DFT results

r2SCAN+D3(BJ) run on NiTe, sheet, two layers, parallel, Te over Ni finished: calculated band gap E_g = 0.00 eV
HISS run on Sc₄Hf₂TlIn [P4/mmm], (2,2) superlattice finished: calculated band gap E_g = 0.00 eV
AM05 run on Y₆Ga₂CN [P4/mmm], (1,1) superlattice finished: calculated band gap E_g = 0.00 eV
sX-LDA run on BaCaSTe [P21/m] finished: calculated band gap E_g = 1.76 eV
MS-B86bl run on TiCr2 [Fd-3m] finished: calculated band gap E_g = 0.00 eV
optB88-vdW run on CaRhSi [P4/nmm] finished: calculated band gap E_g = 0.00 eV
WC run on CaCuSb [F-43m] finished: calculated band gap E_g = 0.00 eV
PBEsol+SOC run on TaCo2Al [Fm-3m] finished: calculated band gap E_g = 0.00 eV
HSE06 run on Hf2Zr2C [P4/mmm], 1 + 1 superlattice finished: calculated band gap E_g = 0.00 eV
GW (G0W0@r2SCAN) run on Ca₂In₂S₅, freestanding sheet finished: calculated band gap E_g = 2.69 eV
HSE06 run on SrCdSb₂ [P4/nmm] finished: calculated band gap E_g = 0.00 eV
r2SCAN run on W₂CoNi [I4/mmm] finished: calculated band gap E_g = 0.00 eV
HSE06+D3 run on InSeH [Pm] finished: calculated band gap E_g = 2.25 eV
GW (G0W0@PBE) run on ordered GaP₀.₅As₀.₅ [Cm] finished: calculated band gap E_g = 1.67 eV; vs experiment: GaP0.5As0.5 (alloy, F-43m): band gap = 2.05 eV
HSE06 run on CoMoAs₂ [P6₃/mmc] finished: calculated band gap E_g = 0.00 eV
r2SCAN run on Sc₄RuCu₂Ga [R3̄m] finished: calculated band gap E_g = 0.00 eV
MS1 run on Ag₂SnAsSe₂S₂ [P1], (2,2) superlattice finished: calculated band gap E_g = 0.00 eV
HSE06 run on Ba₂Pt₂InSnGe₄ [P4mm], (1,1) superlattice finished: calculated band gap E_g = 0.00 eV
GW (G0W0@r2SCAN) run on IrSnS [P2₁/c] finished: calculated band gap E_g = 1.14 eV
LDA run on CsRbBr₂Cl₄ [R3̄m], (1,1) superlattice finished: calculated band gap E_g = 2.34 eV
HSE06 run on vanadium(IV) telluride (VTe₂) [P3̄m1] finished: calculated band gap E_g = 0.00 eV
sX-LDA run on vanadium(IV) selenide (VSe₂) [P3̄m1] finished: calculated band gap E_g = 0.00 eV
HSE12s run on La₂Lu₂Si₂O [I4/mmm] finished: calculated band gap E_g = 0.00 eV
PBEsol run on Ce₂CuAgO₂S₂ [P4̄m2], (1,1) superlattice finished: calculated band gap E_g = 0.00 eV